Simulation summary

a free-standing (001) film of 10 cation layers cut from rutile (P42/mnm) TiO2, 2×2 cell, with 12 H2O taken up on each face per 84 Å² cell | r²SCAN+rVV10 (remark: not checked against measurements) | surface stress along the cell's 9.17 Å edge (positive if tensile): -1.28 N/m | surface stress perpendicular to the cell's 9.17 Å edge (positive if tensile): -1.28 N/m | magnitude of the shear surface stress along the cell's 9.17 Å edge: 0.00 N/m